compound  space group  method  density of states N(E) averaged over approximately E_F ± 0.2 eV [states/eV per atom]
AlB3N2P2  Cm  revPBE+D3(BJ)  0.170